Cl2MoP2Zr, nanosheet
functional: r²SCAN
remark: doubtful
work function: 5.21 eV

ordered Hf0.5Zr0.5O2 (P-4m2), +0.8% [001] uniaxial strain
functional: GGA-PBEsol
unit-cell parameter a: 3.566 angstrom
c lattice constant: 5.195 angstrom
density: 8.387 g/cc
average nearest-neighbour interatomic distance: 2.064 angstrom
shortest O–neighbor distance in the first coordination shell: 2.058 angstrom
maximum first-shell O–neighbour separation r_max: 2.069 angstrom

C4PbSi3 (P3m1)
functional: GFN1-xTB (tight binding)
elastic constant C13: 72.45 GPa
elastic constant C33: 390.9 GPa
elastic constant C44: 85.14 GPa

NbO6RuSr2 (I4/m)
functional: GGA-PBEsol
average DOS within approximately ±0.2 eV of the Fermi level: 0.336 states/eV per atom
spin polarization P close to the Fermi level: -70.91 %
maximum site-projected spin moment: 0.744 μB

Ge6SSe2Te3 (C2/m)
functional: GGA-PBE
unit-cell parameter a: 7.114 angstrom
b lattice parameter: 12.32 angstrom
c lattice constant: 7.086 angstrom
density: 5.724 g/cc
average nearest-neighbour interatomic distance: 2.838 angstrom
∠(a, c) of the conventional cell: 109.5 °

LuNbO4 (P-4m2)
functional: AM05
orientationally averaged effective hole mass (harmonic average): 1.464 m_0

AgCuInPd (F-43m)
functional: GGA-PBE
cell volume per atom: 16.6 Å^3/atom

cubic perovskite caesium cadmium chloride, (001) biaxial strain, ε_∥ = +3%, ε_⊥ = 0
functional: r2SCAN+D3(BJ)
ΔE vs. the undeformed cell: 11.54 meV/atom
average in-plane normal stress (+ tensile, − compressive): 2.237 GPa

CsCl-type OsZr
functional: PW91
average DOS within approximately ±0.2 eV of the Fermi level: 0.203 states/eV per atom
⟨v_F⟩: 8.995 10⁵ m/s

NaPd10Y (P6/mmm), -1.6% [0001] uniaxial strain
functional: SevenNet-l3i5 (machine-learned potential)
ΔE vs. the undeformed cell: 2.684 meV/atom
uniaxial normal stress (compression negative): -2.906 GPa

La2Mn3AuSi4 (P-4m2), +1.5% biaxial strain in the (001) plane
functional: DFT-LDA
spin polarization P close to the Fermi level: -16.72 %
average in-plane normal stress (+ tensile, − compressive): 1.907 GPa

Mo7Ta (C2/m), at a pressure of 4 GPa
functional: r²SCAN
unit-cell parameter a: 5.475 angstrom
b lattice parameter: 8.922 angstrom
c lattice constant: 5.462 angstrom
density: 11.26 g/cc
average nearest-neighbour interatomic distance: 2.719 angstrom
shortest Ta–neighbor distance in the first coordination shell: 2.731 angstrom